First-principles data

crystal & system & method & result \\
\hline
gaseous Ga(NH2)2 & name: diamidogallium & ωB97M-V//ωB97X-D3(BJ) & Ga 4s component of the MO hosting the attached electron after geometry relaxation of the anion 40 %; Ga 4p component of the MO hosting the attached electron after geometry relaxation of the anion 25 %; N 2p component of the MO hosting the attached electron after geometry relaxation of the anion 20 %; H 1s component of the MO hosting the attached electron after geometry relaxation of the anion 5 %; proportion of the added electron's orbital lying outside the occupied shells of the free atoms at the optimized anion geometry 7 %; root-mean-square radius of the excess electron's orbital at the optimized anion geometry 2.0 Å \\
gaseous GaMeBr & name: bromo(methyl)gallium & ωB97M-V//ωB97X-D3(BJ) & Ga 4s component of the MO hosting the attached electron after geometry relaxation of the anion 32 %; Ga 4p component of the MO hosting the attached electron after geometry relaxation of the anion 25 %; C 2p component of the MO hosting the attached electron after geometry relaxation of the anion 20 %; Br 4p component of the MO hosting the attached electron after geometry relaxation of the anion 10 %; proportion of the added electron's orbital lying outside the occupied shells of the free atoms at the optimized anion geometry 6 %; root-mean-square radius of the excess electron's orbital at the optimized anion geometry 2.1 Å \\
gaseous GaCl2 & name: gallium dichloride & ωB97M-V//ωB97X-D3(BJ) & Ga 4s component of the MO hosting the attached electron after geometry relaxation of the anion 43 %; Cl 3p component of the MO hosting the attached electron after geometry relaxation of the anion 40 %; Ga 4p component of the MO hosting the attached electron after geometry relaxation of the anion 14 %; root-mean-square radius of the excess electron's orbital at the optimized anion geometry 2.1 Å \\
gaseous GaCl2Br & name: bromodichlorogallium & ωB97M-V//ωB97X-D3(BJ) & Ga 4s component of the MO hosting the attached electron after geometry relaxation of the anion 36 %; Cl 3p component of the MO hosting the attached electron after geometry relaxation of the anion 22 %; Ga 4p component of the MO hosting the attached electron after geometry relaxation of the anion 20 %; Br 4p component of the MO hosting the attached electron after geometry relaxation of the anion 14 %; proportion of the added electron's orbital lying outside the occupied shells of the free atoms at the optimized anion geometry 7 %; root-mean-square radius of the excess electron's orbital at the optimized anion geometry 2.1 Å \\
gaseous GaF2(OH) & name: difluoro(hydroxo)gallium & ωB97M-V//ωB97X-D3(BJ) & Ga 4s component of the MO hosting the attached electron after geometry relaxation of the anion 42 %; Ga 4p component of the MO hosting the attached electron after geometry relaxation of the anion 22 %; F 2p component of the MO hosting the attached electron after geometry relaxation of the anion 14 %; O 2p component of the MO hosting the attached electron after geometry relaxation of the anion 10 %; proportion of the added electron's orbital lying outside the occupied shells of the free atoms at the optimized anion geometry 10 %; root-mean-square radius of the excess electron's orbital at the optimized anion geometry 1.8 Å \\
gaseous Ga(NMe2)2 & name: bis(dimethylamido)gallium & ωB97M-V//ωB97X-D3(BJ) & Ga 4s component of the MO hosting the attached electron after geometry relaxation of the anion 31 %; N 2p component of the MO hosting the attached electron after geometry relaxation of the anion 27 %; Ga 4p component of the MO hosting the attached electron after geometry relaxation of the anion 25 %; H 1s component of the MO hosting the attached electron after geometry relaxation of the anion 6 %; root-mean-square radius of the excess electron's orbital at the optimized anion geometry 2.2 Å \\
gaseous GaCl2(NMe2) & name: dichloro(dimethylamido)gallium & ωB97M-V//ωB97X-D3(BJ) & Ga 4s component of the MO hosting the attached electron after geometry relaxation of the anion 31 %; Ga 4p component of the MO hosting the attached electron after geometry relaxation of the anion 24 %; Cl 3p component of the MO hosting the attached electron after geometry relaxation of the anion 18 %; N 2p component of the MO hosting the attached electron after geometry relaxation of the anion 14 %; proportion of the added electron's orbital lying outside the occupied shells of the free atoms at the optimized anion geometry 7 %; root-mean-square radius of the excess electron's orbital at the optimized anion geometry 2.1 Å \\
gaseous GaMe(NH2) & name: amido(methyl)gallium & ωB97M-V//ωB97X-D3(BJ) & Ga 4s component of the MO hosting the attached electron after geometry relaxation of the anion 34 %; Ga 4p component of the MO hosting the attached electron after geometry relaxation of the anion 32 %; C 2p component of the MO hosting the attached electron after geometry relaxation of the anion 15 %; H 1s component of the MO hosting the attached electron after geometry relaxation of the anion 6 %; proportion of the added electron's orbital lying outside the occupied shells of the free atoms at the optimized anion geometry 7 %; root-mean-square radius of the excess electron's orbital at the optimized anion geometry 2.1 Å \\